Computed values

RPBE on r2SCAN geometries predicts that the recoil ejection of HfF from the surface of initially bare amorphous HfO2, then modified (O replaced by 2 F: 7.5 per nm²) (kick along the outward normal to the group HfF as a whole, which has 1 Hf-O and 5 Hf-F bonds to the surface and whose Hf lies 2.21 Å below the highest atom, 1.19 nm² cell at 0 K) (remark: not checked against measurements; a learned potential made the glass) has an energy cost of removing a neutral HfF group with both fragment and surface held rigid of 19.02 eV. HSE06 on r2SCAN geometries gives the recoil ejection of Al from the surface of a-Al2O3 with OH (reconstructed) (1.11 nm² slab at 0 K, Al launched along the outward normal from 3.04 Å below the top atom, 4 bonds to substrate O) (remark: not checked against measurements; a learned potential made the glass) a neutral Al removal energy at frozen geometry of 16.73 eV. r2SCAN+rVV10 on r2SCAN geometries gives the recoil ejection of SiCl(OH) from the surface of reconstructed amorphous SiO2 with OH, plus 1.4 HCl per nm² (recoil group: whole SiCl(OH), direction: outward normal, Si-O bonds to surface: 2, depth of group's Si below highest atom: 2.65 Å, cell: 1.45 nm², temperature: 0 K) (remark: not checked against measurements; a learned potential made the glass) an energy cost of removing a neutral SiCl(OH) group with both fragment and surface held rigid of 11.42 eV. HSE06 on r2SCAN geometries predicts that the recoil ejection of Cl from the surface of reconstructed amorphous InGaZnO4 with OH, plus 3.4 HCl per nm² (outermost Cl atom with 1 Cl-Zn bond to the surface, recoil along the outward surface normal, 1.16 nm² cell, 0 K) (remark: not checked against measurements; a learned potential made the glass) has a neutral Cl removal energy at frozen geometry of 4.60 eV. r2SCAN+rVV10 on r2SCAN geometries predicts that the recoil ejection of Mg from the surface of clean MgO(100) after replacing O with 2 Cl at 2.8 nm⁻² (surface-normal outward recoil, Mg with 1 Mg-O / 3 Mg-Cl bonds to the surface, 0.40 Å below the topmost atom, lateral cell 1.41 nm², 0 K) (remark: not checked against measurements) has a neutral Mg removal energy at frozen geometry of 9.94 eV. DFT-r2SCAN gives the recoil ejection of H from the surface of initially clean Mo(110) surface with H at a coverage of 10.7 × 10¹⁴ cm⁻² (T = 0 K, cell area A = 0.84 nm², outward recoil ⊥ surface, outermost H bound to 3 substrate Mo atoms) (remark: this method missed its lab check on differences between elements' cohesive energies) a neutral H removal energy at frozen geometry of 3.19 eV.